Computed values

NaBaAgSnS₄ (I4̄), point defect V_{S}⁰, calculated in a cell of 32 atoms by TASK => calculated widest DOS gap near the Fermi level EF 2.521 eV, calculated E_gap (HOMO-LUMO) 2.521 eV